We ran r2SCAN+rVV10 on a Ti adatom on Cu(100) and found that its shortest distance to an Cu atom at the transition state of the lowest-barrier hop is 2.38 Å, its elevation above the unadsorbed surface's outermost atom at the activated state of the easiest hop is 1.85 Å, its QTAIM (Bader) charge at the saddle point of the lowest-barrier hop is 0.91 e and its adatom local spin magnetic moment, magnitude, by Hirshfeld analysis at the saddle of the minimum-barrier hop is 1.96 μ_B.